Al2 As1 Sb1 (P3m1, #156) by GGA-PBEsol (remark: without LO-TO splitting) → highest phonon wavenumber at q = 0 (without LO–TO splitting) 357 cm^-1
As1 In2 Sb1 (P3m1, #156), pressure: 4.5 GPa by PET-OMAD-S (machine-learned potential) (remark: without LO-TO splitting) → highest phonon wavenumber at q = 0 (without LO–TO splitting) 224 cm^-1
GeSiO4 (I41md) by DFT-LDA (remark: without LO-TO splitting) → highest phonon wavenumber at q = 0 (without LO–TO splitting) 900 cm^-1
MgZnSSe (P3m1), +3% biaxial strain in the (0001) plane by GGA-PBE (remark: without LO-TO splitting) → highest phonon wavenumber at q = 0 (without LO–TO splitting) 322 cm^-1
Mo1 S4 W1, two-dimensional (2D) nanosheet, +1% equibiaxial in-plane strain by GGA-PBE (remark: without LO-TO splitting) → highest phonon wavenumber at q = 0 (without LO–TO splitting) 442 cm^-1
α-titanium, under biaxial strain of +1.5% in the (0001) plane, other dimensions fixed by PET-MAD-S 1.6 (machine-learned potential) (remark: without LO-TO splitting) → highest phonon wavenumber at q = 0 (without LO–TO splitting) 183 cm^-1
Cd1 Hg3 Se4 (P-43m, #215) by Stillinger-Weber (force field) (remark: without LO-TO splitting) → highest phonon wavenumber at q = 0 (without LO–TO splitting) 233 cm^-1
strontium nitride bromide (Sr2NBr) (R-3m, #166) by GGA-PBE (remark: without LO-TO splitting) → highest phonon wavenumber at q = 0 (without LO–TO splitting) 359 cm^-1